crystal  symmetry  experiment  functional  shear modulus [GPa]  Young's modulus [GPa]
MnFeSi2  Fm-3m  -  r2SCAN meta-GGA  135  345
thallium copper zirconium selenide TlCuZrSe$_3$  Cmcm  -  r2SCAN meta-GGA  23  58
rubidium mercury cadmium fluoride RbHgCdF$_6$  F$\bar{4}$3m  -  r2SCAN meta-GGA  21  56
RhGa$_2$Fe$_2$LiO$_8$  P4$_3$2$_1$2  -  r²SCAN+U  74  196
Cu2PdO4  Imma  -  r²SCAN+U  50  136
SrMg2InGaN4  P42/m  -  r2SCAN meta-GGA  59  151
Ca2Ti3N5  R-3m  -  r2SCAN meta-GGA  157  376
intermetallic Sc$_2$Ni$_6$Ga  C2/m  -  r2SCAN meta-GGA  50  136
Nowotny–Juza ZnLiAs  -  -  r2SCAN meta-GGA  47  112
magnesium beryllium sulfide MgBeS$_2$  P4$_1$2$_1$2  -  r2SCAN meta-GGA  24  65
Mg5Al6O14  Pmma  -  GGA-PBEsol  111  274
Mn5Si3-type Zr$_5$Si$_3$  P6$_3$/mcm  Young's modulus = 220 GPa  r2SCAN meta-GGA  89  218
chromium tungsten oxide CrWO$_4$  C2/m  -  r2SCAN meta-GGA  129  332
lanthanum bismuth iron oxide La$_2$BiFe$_3$O$_9$  P3c1  -  r²SCAN+U  75  193
Be$_2$Ge$_5$N$_8$  C2/m  -  r2SCAN meta-GGA  115  282
NbSI2  P1  -  r²SCAN+rVV10  17  41
intermetallic ThIr$_2$CdBi$_2$  P$\bar{4}$m2  -  r²SCAN+rVV10  34  92
Zn$_3$CuLuCaAs$_4$  P3m1  -  r2SCAN meta-GGA  37  96
platinum hafnium sulfide PtHfS$_4$  P2/m  -  r²SCAN+rVV10  24  59
iron aluminum silicide Fe$_3$Al$_4$Si  P4/mmm  -  GGA-PBEsol  111  275
manganese iron germanide MnFe$_2$Ge$_2$  Pmma  -  r2SCAN meta-GGA  71  175
AlSi$_4$C$_4$N  R3m  -  r2SCAN meta-GGA  181  428
rock salt ScS  -  -  r2SCAN meta-GGA  60  152
Bi$_2$Sn$_2$MgY$_2$Li  P$\bar{4}$m2  -  r²SCAN+rVV10  40  96
MoVCaSrO$_6$  Pc  -  r2SCAN meta-GGA  92  235
magnesium phosphide MgP$_2$  I4$_1$22  -  r2SCAN meta-GGA  25  63
Ti4BN2  Cmcm  -  r2SCAN meta-GGA  148  365
calcium gallium oxide Ca$_3$Ga$_4$O$_9$  Cmm2  -  r2SCAN meta-GGA  44  115
YSiS  P3m1  -  r2SCAN meta-GGA  51  131
ordered Rb$_2$Te$_{1.5}$S$_{1.5}$  P1  -  r²SCAN+rVV10  11  27
K2BaYSe3I  P21/m  -  r2SCAN meta-GGA  16  40
niobium molybdenum lead telluride Nb$_2$MoPb$_5$Te$_2$  P4/mmm  -  r²SCAN+rVV10  19  50